BLYP run on orthorhombic Cu6BiSbTe8 (space group Amm2, orthorhombic) (remark: doubtful: it includes the strain energy of another functional's geometry) finished: energy of mixing from Cu3BiTe4 and Cu3SbTe4 in the I-42m structure = 0.639 meV/atom